We ran r2SCAN on the (100) surface of cubic SrHfO3 (Pm-3m) and found that its surface energy is 1.26 J/m².